crystal	space group	case	theory	remark	result
zinc-blende boron arsenide	-	H interstitial next to C replacing As, charge -1, C3v symmetry, local vibrational mode: the 6th highest of 7 found about its light atoms, in a phonon gap	r²SCAN	its lab check passed, but had no case like this; further local modes may be missing	harmonic vibrational frequency shift on substituting ¹³C for the defect's ¹²C -11.7 cm⁻¹
wurtzite ZnO	P63mc	Tc on Zn's site, in its lowest form at each charge	HSEsol	the spin is unsure; not checked against measurements	min eig(P_ij), elastic dipole tensor, q = +2, E_F − E_VBM = 0 (positive for expansion) 6.2 eV; intermediate principal value of the elastic dipole tensor (positive = expansive) for charge state +2, Fermi level at the VBM 11.9 eV; largest principal value of the elastic dipole tensor in charge state +2 with the Fermi level at the VBM (positive for lattice expansion) 12.7 eV
alpha-alumina	R3̄c	Y replacing Al next to Cl replacing O, charge 0, spin 1/2, about C1 symmetry, nucleus: Y with 8 O at 2.09 to 3.07 Å and 1 Cl at 2.44 Å, part of the defect and with the most spin	PBEsol on HSE06 geometries	this charge is never the stable one	integrated spin magnetization in the atom's Voronoi volume 0.247 electrons
Si0.5Ge0.5(100), with OH on each dimer's Si and H on its Ge, on alternate sides of the row	-	band of the antisymmetric deformation of CH3 bonded to Si (6 modes per cell) at the reacting site after the step O-H* + SiMe3(NMe2) → O-SiMe3* + HNMe2, 1.2 nm² cell	r²SCAN+rVV10	one random arrangement of the alloy; the product may have lower forms	harmonic wavenumber of the lowest mode in the band 1429 cm⁻¹; highest harmonic frequency in the band 1454 cm⁻¹
zinc selenide	-	Sn replacing Zn, overall spin moment 0 μB when the defect charge is +2, 1 μB when it is +1	HSE06 + one-dimensional multiphonon theory	from an extrapolated curve; other routes probably dominate; such values missed their lab check badly, and real capture can be far faster	direct NMP electron capture cross section, 300 K, charge state +2 7.8e-16 cm²; direct NMP electron capture cross section, 150 K, charge state +2 4.2e-17 cm²; direct NMP electron capture cross section, 450 K, charge state +2 4.1e-15 cm²; electron trapping coefficient at 300 K via direct multiphonon emission, trap charge state +2 prior to capture 2.5e-08 cm³/s; activation energy of the electron capture cross-section near 300 K, charge state +2 0.11 eV
the transition state of the gas-phase oxidative addition RhCl(CO)2 + HBr → RhHBrCl(CO)2	-	singlet path	ωB97X-D3(BJ)	-	r(Br–H) for the bond being broken 1.80 Å; Br–H Mayer BO (bond being broken) 0.40; r_Rh–Br (forming bond) 2.46 Å; Mayer bond index for the forming Rh-Br bond 0.68; r_Rh–H (forming bond) 1.61 Å; Mayer bond index for the forming Rh-H bond 0.58
aluminum nitride	-	Ca replacing Al next to B replacing Al, charge +1, C1 symmetry, local vibrational mode: the 2nd highest of 2	HSE06 at r²SCAN's lattice	may lie within the host's longitudinal optical band	harmonic frequency ω 972 cm⁻¹
gaseous MgCpCl	-	name: chloro(cyclopentadienyl)magnesium	G0W0@ωB97X-D3(BJ)//ωB97X-D3(BJ)	not checked against measurements	ionization energy of occupied level 2, counted from the highest, degenerate levels grouped 11.1 eV; ionization energy of occupied level 3, counted from the highest, degenerate levels grouped 12.1 eV; ionization energy of occupied level 4, counted from the highest, degenerate levels grouped 13.6 eV; ionization energy of occupied level 5, counted from the highest, degenerate levels grouped 14.1 eV; ionization energy of occupied level 6, counted from the highest, degenerate levels grouped 14.2 eV; ionization energy of occupied level 7, counted from the highest, degenerate levels grouped 18.0 eV
amorphous 4:1:1 indium-gallium-zinc oxide	-	48 In atoms, pristine, quenched model 6	r²SCAN with semicore states	such values missed their lab check, which had only other elements; a learned potential made the glass	avg. ¹¹⁵In QCC magnitude (C_Q, all sites) 230 MHz; mean indium-115 quadrupolar coupling magnitude C_Q for the 18 atoms with 5 oxygen nearest neighbours 275 MHz; mean indium-115 quadrupolar coupling magnitude C_Q for the 27 atoms with 6 oxygen nearest neighbours 197 MHz
nitrided SiO2 on Si(001)	-	Si atom (bonded to 1 O at 1.66 Å, 1 N at 1.70 Å and 2 Si at 2.33 to 2.42 Å; bonded to the added N; 1.1 Å into the Si from the interface) at a regular Si-Si bond with added N (charge -1; 1.0 Å into the Si from the interface) in a stack	r²SCAN ΔSCF on HSE06 geometries	atoms' shifts narrowly missed their lab check; one small model of the interface; the frozen core made Si's shifts 12% too large in test molecules	Si 2p core-level shift (CLS) referenced to the same atom in the defect-free cell -0.14 eV
bare h-La₂O₃(0001)	-	F atom (bonded to 2 La of the surface) of reacted ClF3 (split into ClF (on La) and 2 × F (on La)), adsorbed at an areal density of 0.83/nm²	r²SCAN ΔSCF on r²SCAN+rVV10 geometries	not checked against measurements; other products may be lower	F 1s initial-state CLS relative to the F bonded to Cl in the free ClF₃ molecule, mean of 3 such atoms -2.83 eV
a-InZnO (In:Zn = 1:5)	-	In atom (with a share of the trapped electrons; neighbours O at 2.14, 2.20, 2.33, 2.37 and 2.43 Å; nearest metal Zn at 2.90 Å; 1.94 Å from the defect) at an O vacancy (charge 0; the missing O was bonded to 2 In and 2 Zn; nearest metals Zn at 1.7 Å, In at 1.9 Å, In at 2.3 Å, Zn at 2.3 Å and Zn at 2.9 Å)	LAK on r²SCAN geometries	such values missed their lab check, which had only other elements; a learned potential made the glass; it may ionize in a larger cell	C_Q(¹¹⁵In) 127 MHz; EFG asymmetry parameter η 0.13
cubic zirconium nitride	Fm3̄m	[111] tensile deformation with full transverse and shear relaxation	r²SCAN	past the first instability in r2SCAN	Zr-N bond length (most elongated bond of this type) under a tensile strain of 50% 2.665 Å
V_Si near the SiO₂/Si₀.₇₅Ge₀.₂₅(110) interface (Si₀.₇₅Ge₀.₂₅ pseudomorphic to Si)	-	0.8 Å into Si₀.₇₅Ge₀.₂₅ from interface 1, local environment 1 O + 3 Si	r²SCAN	one site in one model; shallow levels aren't counted; includes a wider rearrangement of the stack; a charge may be bound only by the small cell	stable charge state at the VBM of Si₀.₇₅Ge₀.₂₅ 0.00 e; q(E_F = E_CBM), Si₀.₇₅Ge₀.₂₅ -1 e
diamond cubic Si	Fd-3m	Pt on Si's site next to Te on Si's site, in its lowest form at each charge	DD-r²SCAN	-	relaxation volume for q = +1, E_F at the VBM 11.5 Å^3; relaxation volume (charge state +1, electron reservoir at the CBM) 8.8 Å^3; min. slope of formation energy vs. (001) biaxial tensile strain across orientational variants of the defect, q = +1, E_F = VBM -137 meV/%; biaxial strain coefficient of the defect formation energy ((001) plane, tensile positive), highest value over all orientations, charge state +1, Fermi energy at the valence-band edge -66 meV/%; strain sensitivity of the defect formation energy under [110] uniaxial tensile stress, signed minimum over orientations (q = +1, Fermi level at VBM) -88 meV/%; strain coefficient of the formation energy (tension positive) for uniaxial loading along [110] with free lateral relaxation, most positive over orientations, charge +1, Fermi level at E_V 26 meV/%
BCl₃* dissociation to BCl₂* + Cl* at the (100) surface of rhodium	-	-	RPBE//rev-vdW-DF2	not checked against measurements	surface reaction energy ΔE, each adsorbate in its own cell -0.97 eV
a-InGaO (In:Ga = 1:2)	-	In atom (bonded to 5 O at 2.06 to 2.19 Å), pristine, quenched model 5	r²SCAN with semicore states	such values missed their lab check, which had only other elements; a learned potential made the glass	C_Q(¹¹⁵In) -184 MHz
amorphous 2:3:1 indium-gallium-zinc oxide	-	Ga atom (with a share of the trapped electrons; neighbours O at 1.87, 1.87 and 1.88 Å; nearest metal In at 2.66 Å; 1.64 Å from the defect) at an O vacancy (charge 0; the missing O was bonded to 2 In and 2 Ga; nearest metals Ga at 1.6 Å, In at 1.8 Å, In at 2.5 Å, Ga at 2.8 Å and Zn at 2.9 Å)	HSE06 on r²SCAN geometries	such values missed their lab check; a learned potential made the glass; the sign means little, as η is near 1	NQCC C_Q for Ga-71 -16.7 MHz; EFG asymmetry parameter η 0.90
CH3N(CH3)CH2C(CH3)O adsorbed on Al-terminated Ni2Al3(10-11)	-	-	optB88-vdW//rev-vdW-DF2	the same calculation in rev-vdW-DF2 missed its lab check on binding energies	G_ads (harmonic), 10 Pa, 200 °C -1.68 eV; G_ads (harmonic), 10 Pa, 300 °C -1.35 eV; G_ads (harmonic), 10 Pa, 400 °C -1.02 eV
gaseous BiC4H10, the monomer of Bi2(Et)4	-	from the P21/c structure with 2 formula units per primitive unit cell	rev-vdW-DF2	-	total dipole moment 0.29 D; lowest harmonic frequency 63 cm⁻¹
single platinum atom on the (100) face of niobium	-	-	r²SCAN+rVV10	this method missed its lab check on metal adatoms	E_ads (vs. isolated atom, negative = bound) -7.657 eV
hydrogenated amorphous SiCN with 21 atomic percent hydrogen (simulated as Si₄₆N₃₂C₂₆H₂₈)	-	reaction Si-H + HCl → Si-Cl + H2 of one molecule with one Si-H bond, at one 1.5 Å bond picked as typical, with the attacked Si bonded to H at 1.50, C at 1.82, C at 1.84 and C at 1.88 Å, and the leaving H to 1 Si, before the molecule comes	r²SCAN+rVV10	the glass is a bond-switching model	Bader charge on the attacked Si atom 2.76 e; Bader charge of the leaving hydrogen -0.68 e
a-GaZnO (Ga:Zn = 2:1)	-	Ga atom (bonded to 4 O; to 5 O without the defect; 2.47 Å from the defect) at an O vacancy holding one H (charge +1; as H on metal; the missing O was bonded to 2 Ga and 1 Zn; nearest metals Ga at 2.1 Å, Zn at 2.4 Å, Ga at 2.5 Å, Ga at 2.6 Å and Zn at 3.2 Å)	r²SCAN	not checked against measurements; a learned potential made the glass; without the cell's charged background, about 0.2 eV higher per unit of positive charge; with the core hole its sign may differ	initial-state chemical shift of the Ga 1s binding energy from its mean in the defect-free film 0.17 eV; Ga 1s binding energy shift in the initial-state approximation, relative to the same atom without the defect 0.42 eV
the gas-phase silylation Rh(Me-amd)(CO)2 + Si2H6 → Rh(SiH3)(CO)2 + SiH3N(C(CH3)(NCH3))(CH3)	-	Me-amd: N,N'-dimethylacetamidinate	PW6B95-D3(BJ)//ωB97X-D3(BJ)	not checked against measurements	ΔH_TS (298 K, singlet, step 2 of 2, vs. separated reactants) -14.1 kJ mol⁻¹